rhombohedral CuMoO₂ [#166] | r2SCAN+U | magnetic moment per atom 0.00 μ_B/atom
hexagonal Hf₄B₄BiS [#187] | DFT-r2SCAN | magnetic moment per atom 0.00 μ_B/atom
orthorhombic Zn₂ZrTiN₄ [#26] | DFT-r2SCAN | magnetic moment per atom 0.00 μ_B/atom
orthorhombic Mn₂FeCo₃AlSi [#25] | DFT-r2SCAN | magnetic moment per atom 1.00 μ_B/atom
cubic HfZr₃Mn₄Fe₁₆ [#215] | DFT-r2SCAN | magnetic moment per atom 1.99 μ_B/atom
tetragonal AgZn₂AlO₄ [#121] | DFT-HSE06 | magnetic moment per atom 0.00 μ_B/atom
orthorhombic Mn₃Sn [#63] | DFT-r2SCAN (remark: the magnetic order is undecided) | magnetic moment per atom 0.00 μ_B/atom
orthorhombic vanadium hemicarbide (V₂C) [#62] | DFT-r2SCAN | magnetic moment per atom 0.00 μ_B/atom
orthorhombic Li₂GeSe₃ [#36] | r2SCAN+rVV10 | magnetic moment per atom 0.00 μ_B/atom
tetragonal MgTlAs [#129] | r2SCAN+rVV10 | magnetic moment per atom 0.00 μ_B/atom
Ga [Pnnm] | DFT-r2SCAN | magnetic moment per atom 0.00 μ_B/atom
hexagonal Mg₂W₃O₈ [#186] | DFT-r2SCAN | magnetic moment per atom 0.00 μ_B/atom
PbTi2SnW2O12 [C2] | DFT-r2SCAN | magnetic moment per atom 0.00 μ_B/atom
trigonal HfTeS [#164] | DFT-r2SCAN | magnetic moment per atom 0.00 μ_B/atom
rhombohedral calcium titanium trioxide (CaTiO₃) [#148] | DFT-r2SCAN | magnetic moment per atom 0.00 μ_B/atom
rhombohedral NaSnN [#160] | HSE06+D3 | magnetic moment per atom 0.00 μ_B/atom